First-principles data

## gas-phase reaction PHCl2 → PCl2 + H
a collision-limit estimate on ωB97M-V//PBE0-D3(BJ) results
remark: not checked against measurements
log10 of the upper-bound first-order rate constant (s⁻¹) in the high-pressure limit at 200 °C: -17.1
log10 of the upper-bound first-order rate constant (s⁻¹) in the high-pressure limit at 300 °C: -11.2
log10 of the upper-bound first-order rate constant (s⁻¹) in the high-pressure limit at 400 °C: -7.1

## Al(C2H5)2Cp adsorbed on Al-terminated γ-TiAl(110)
detailed balance with unit sticking on rev-vdW-DF2 results
remark: this method missed its lab check on binding energies; some starts fell apart, so it may be short-lived
log10 k_des(200 °C) in s⁻¹: 7.1
log10 k_des(300 °C) in s⁻¹: 9.1
log10 k_des(400 °C) in s⁻¹: 10.6

## bcc Mo(110)/TaN(111)/bcc Mo(110) junction with 7 atomic layers of N-terminated rock-salt TaN, layers given from bottom to top, coincidence supercell of 6:5:6 surface cells, strain ≤ 0.9%, close-packed directions rotated by 19° then 19° from one crystal to the next
r²SCAN results
remark: an idealized interface
interfacial interlayer distance at the lower Mo/TaN interface: 1.73 Å
nearest-neighbour Mo–N spacing (minimum) between the underlying Mo and the TaN: 2.05 Å
nearest-neighbour Mo–Ta spacing (minimum) between the underlying Mo and the TaN: 2.72 Å

## amorphous indium gallium zinc oxide with an atomic ratio of In:Ga:Zn = 2:1:2, In atom (bonded to 5 O; 2.89 Å from the defect) at an O vacancy holding one H (charge +1; as H on metal; the missing O was bonded to 1 In, 1 Ga and 2 Zn; nearest metals Zn at 2.0 Å, Zn at 2.0 Å, Ga at 2.2 Å, In at 2.9 Å and Zn at 3.1 Å)
LAK on r2SCAN geometries results
remark: such values missed their lab check, which had only other elements; a learned potential made the glass; includes a lasting rearrangement of the glass
nuclear quadrupole interaction constant C_Q(¹¹⁵In): 222 MHz

## bare Co(0001), ordered monolayer of the sulfonic acid C12H26O3S (R-SO3H → RSO3* + ½ H2, R = dodecyl), 3.17 molecules per nm², 1 per cell
rev-vdW-DF2 results
total number of gauche linkages in the tails: 0 per cell
average number of molecule–surface bonds: 2 per molecule
avg. bond length, adsorbate O to substrate Co: 2.00 Å

## SiH2Cl adsorbed on Co/Si-terminated CoSi(100) precovered with 8.5 Cl per nm², 1.17 nm² cell
optB88-vdW//rev-vdW-DF2 results
remark: the same calculation in rev-vdW-DF2 missed its lab check on clean surfaces; the surface itself rearranges; the layer rearranges into a higher form than its reference, and a lower one may exist
formation energy taking SiH4(g), HCl(g) and H2(g) as reference states: -0.41 eV
shift in adsorption energy vs. the clean surface (positive if weaker): 1.71 eV

## CH3C(O)CHCHC(CC)CC adsorbed on the Ru(10-11) surface
optB88-vdW//rev-vdW-DF2 results
remark: the same calculation in rev-vdW-DF2 missed its lab check
formation energy taking CH4(g), H2O(g) and H2(g) as reference states: 9.14 eV

## step in which adsorbed CH2C(O)CHC(CH)O and adsorbed O react to give adsorbed CH2C(O)CHC(C)O and adsorbed OH on Mo(111)
rev-vdW-DF2 results
remark: this method missed its lab check
energy barrier measured from the isolated adsorbed reactants: 1.04 eV

## free-standing (101) slab of tetragonal (P42/nmc) HfO2 with 6 cation layers, indexed on a 3.6 × 3.6 × 5.2 Å cell, bare, doped with 1 Ce for Hf per 45 Å² cell, dopants in the outermost cation layer
r2SCAN on r2SCAN+rVV10 geometries results
remark: not checked against measurements; the doped film is only metastable
solution energy (taking up fluorite CeO2 and giving off monoclinic HfO2): -0.813 eV per Ce
doping-induced shift of the dopant-side vacuum level relative to the far-side vacuum level: -0.43 eV

## pre-reaction complex of the gas-phase oxidative addition Ni(CO)3 + SiH2Cl2 → Ni(SiH2Cl)Cl(CO)3, spin-zero state
r2SCAN-D4//ωB97X-D3(BJ) results
remark: not checked against measurements
H − H(separated reactants) at 298 K: -39.1 kJ/mol

## subsurface S interstitial in Al(111), S in its lowest-energy position at depths up to 2.15 Å, 2.0 atoms nm⁻²
BEEF-vdW on rescaled rev-vdW-DF2 geometries results
remark: the same calculation in rev-vdW-DF2 missed its lab check on pure metals; a host atom moved far off its site
absorption energy (μ_S = E(H2S) − E(H2), gas-phase references, exothermic negative): 0.61 eV
E − E(S on surface): 2.39 eV

## clean Si(001)-2×1, with its top layer of Ge, reaction AsH3(g) → AsH2* + H* (dissociative adsorption) at the two atoms of one dimer (bare Ge and bare Ge), 2.36 nm² cell
transition-state theory on r2SCAN+rVV10 results
remark: this method missed its lab check on barriers
log₁₀ of the rate of crossing the barrier from the gas, per free site, in s⁻¹, at p = 1 Torr and T = 400 °C: 3.0
log₁₀ of the rate of crossing the barrier from the gas, per free site, in s⁻¹, at p = 1 Torr and T = 600 °C: 2.9
log₁₀ of the rate of crossing the barrier from the gas, per free site, in s⁻¹, at p = 1 Torr and T = 800 °C: 2.9
log₁₀ of the rate of crossing the barrier from the gas, per free site, in s⁻¹, at p = 1 Torr and T = 1000 °C: 2.9
log10 of the rate coefficient in s⁻¹ for crossing the barrier out of the adsorbed state at 400 °C: 7.5
log10 of the rate coefficient in s⁻¹ for crossing the barrier out of the adsorbed state at 600 °C: 8.6